rock-salt AgI, type: zinc blende / the RPA on a second structure type (on r²SCAN's orbitals) / relative energy of the zinc-blende form by the RPA: -21 meV per atom / absolute RPA energy difference from the zinc-blende form: 21 meV per atom